lithium tantalum oxide Li₅TaO₅ (space group C2/m); PBEsol; calculated smallest direct gap 3.824 eV
Al2GeSiO7 (space group Cm), -1.5% biaxial strain in the (001) plane; HSE06@PBE; calculated smallest direct gap 5.613 eV
barium titanate (BaTiO₃) (space group Amm2), ε = +3% along [010], all other strain components zero; r2SCAN0; calculated smallest direct gap 5.330 eV [experimental value: unstrained BaTiO3 (tetragonal, P4mm): smallest direct gap 3.05 eV (single crystal, 298 K, from k^2 extrapolation, optical absorption edge)]
barium zinc fluoride (BaZnF₄) (space group R3̄m), external pressure of 5 GPa; HSE06@PBE; calculated smallest direct gap 6.912 eV
H₂CdO₂ (space group P3̄m1), biaxial ε∥ = +0.5%, (0001) plane; HSE06@PBE; calculated smallest direct gap 3.717 eV
SiC₃ (space group P4̄m2); GW (G₀W₀@PBE); calculated smallest direct gap 2.740 eV
GeSi3C4 (space group P3m1), -1.5% biaxial strain in the (0001) plane, other dimensions held; HSE06@PBE; calculated smallest direct gap 4.390 eV
silver tellurite (Ag₂TeO₃) (space group C2/m), ε = -3% along [100], all other strain components zero; PBEsol; calculated smallest direct gap 0.871 eV